Calculated properties

With PBEsol, we obtain for MgHgSeTe [Pmm2, #25] an average volume per atom of 31 Å3/atom. With PBE, we obtain for ScIn3N4 [Pm-3m] (+2.4% uniaxial strain along [111]) an elastic strain energy of 6.493 meV atom⁻¹ and a longitudinal stress in uniaxial tension (+) or compression (−) of 7.040 GPa. Calculations on K2AgF4 [C2/m] with PBE yield a ρ of 3.479 g/cm^3, an average distance from each atom to its closest neighbor of 2.341 angstrom, a unit cell dimension a of 12.05 angstrom, a cell parameter along the b axis of 3.581 angstrom, a c-axis lattice parameter of 6.690 angstrom and a conventional-cell β of 120.0 deg. With PBE, we obtain for WVO4 [Cmmm, #65] (uniaxial strain ∥ [100]: +1.2%) a unit cell dimension a of 6.724 angstrom, a cell parameter along the b axis of 6.856 angstrom, a c-axis lattice parameter of 2.847 angstrom, a ρ of 7.561 g/cm^3, an average distance from each atom to its closest neighbor of 1.972 angstrom and a shortest bond length from V to its first coordination sphere of 1.990 angstrom.